Calculated properties

Ba2SrGa (P4/mmm), (110) surface, 14.5 Å film | PET-OMAD-S (machine-learned potential) | surface energy 0.32 J m⁻²
CsPtF₆, (11-20) film, thickness t ≈ 8 Å (ordered-cell indices), Cl substitution at the outermost F sites | HISS+SOC | near-Fermi-level density of states (DOS, window half-width ≈ 0.2 eV) 0.371 states/eV per atom
La₃IrO₇ (Cmcm, orthorhombic) | BLYP | near-Fermi-level density of states (DOS, window half-width ≈ 0.4 eV) 0.434 states/eV per atom | near-EF spin polarization -29.51 % | largest on-site spin moment 0.844 μB
Ti₃VAl₂C₂ (P3̄m1, trigonal), phosphorus-on-carbon substitution (site 3 of 3), 25% P doping | MS-B86bl | near-Fermi-level density of states (DOS, window half-width ≈ 0.4 eV) 0.484 states/eV per atom
V₃Al₂C (P4₁32, cubic), lead-on-aluminum substitution, substitution level 1/8 | revTPSS | near-Fermi-level density of states (DOS, window half-width ≈ 0.4 eV) 0.568 states/eV per atom
Sr2Ca2MgIn3 (R3m) | PET-OMat-S (machine-learned potential) | E_f -0.37 eV/atom
Nb₃WMo₂ (010) (Cm, monoclinic), 9.6 Å thick layer | HSE06 hybrid DFT | vacuum work function 3.84 eV
B₅P₂AsSb₂ (112̄0) (R3m, rhombohedral), 5.2 Å thick layer | HSE06 hybrid DFT | calculated band gap 0.00 eV
15R-silicon carbide | r²SCANh | calculated widest gap in the density of states around EF 2.912 eV | calculated energy separation between the highest filled and lowest empty states 2.912 eV; vs measured: band gap 3.0 eV (15R, indirect)
Mn₃Si₄ (I4/mmm, tetragonal) | r²SCAN+rVV10 | net spin moment 0.12 μB/atom
SrCa4Ag2 (P21/m) | DFT (PBEsol) (remark: without LO-TO splitting) | highest phonon wavenumber at q = 0 (without LO–TO splitting) 231 cm⁻¹
RbTlIn₂I₄ (P2/m, monoclinic) | mBEEF (remark: doubtful) | orientationally averaged effective hole mass (harmonic average) 0.454 mₑ
Ti₃IrPdIn₃ (P6̄, hexagonal), zirconium-on-titanium substitution, substitution level 1/9 | DFT (PBEsol) | near-Fermi-level density of states (DOS, window half-width ≈ 0.4 eV) 0.678 states/eV per atom
MgMn₅O₈ (I4̄m2, tetragonal), iron-on-manganese substitution (site 1 of 2), substitution level 1/10 | DFT (PBEsol) (remark: not the ground state) | substitution energy E_sub 1.06 eV
AlPSiS, sheet | r2SCAN meta-GGA (remark: doubtful) | conduction band minimum below the vacuum level 4.27 eV
Rh₄Zn₃Sb (I4/mmm, tetragonal), silicon-on-antimony substitution, substitution level 1/4 | r²SCAN+rVV10 | near-Fermi-level density of states (DOS, window half-width ≈ 0.4 eV) 0.246 states/eV per atom
InGa₂P₂Sb (Cm, monoclinic), neutral phosphorus vacancy defect (next to 3 Ga and 1 In), 36-atom host supercell, chemical potentials taken from the elemental phases | HSE06 hybrid DFT (remark: doubtful: it includes the strain energy of another functional's geometry) | energy of formation 3.24 eV
Al₃PAsSb (C222₁, orthorhombic) | r2SCAN meta-GGA | volume per atom 24.0 Å3/atom
ordered Mg₀.₁₂₅Zn₀.₈₇₅S₀.₈₇₅Te₀.₁₂₅ (P1, triclinic), bismuth-on-zinc substitution (site 3 of 7), substitution level 1/14 | r²SCAN+SOC | calculated widest gap in the density of states around EF 1.012 eV | calculated energy separation between the highest filled and lowest empty states 0.000 eV
CsAuS (Cmcm), (100) surface, 10.4 Å film | HSE06 hybrid DFT | calculated band gap 2.67 eV
cesium strontium chloride (100) (P4/mbm, tetragonal), 15.5 Å thick layer | HSE12s | calculated Eg^dir 6.069 eV
Sn₂HgBi₂ (100) (P4/mbm, tetragonal), 4.3 Å thick layer | HSEsol+SOC | near-Fermi-level density of states (DOS, window half-width ≈ 0.2 eV) 0.141 states/eV per atom
Ge3O4, (010) film, about 12 Å thick, with Se for the outermost O | HSE06 hybrid DFT | near-Fermi-level density of states (DOS, window half-width ≈ 0.2 eV) 0.047 states/eV per atom
chalcopyrite In₀.₅Ga₀.₅Sb (110), 11.2 Å thick layer | HSE06 hybrid DFT | conduction band minimum below the vacuum level 3.80 eV